Calculated properties

rhombohedral ordered Mg0.5Hg0.5Te [R3m, No. 160] by r²SCAN+rVV10 → volume per atom 34.0 Å³/atom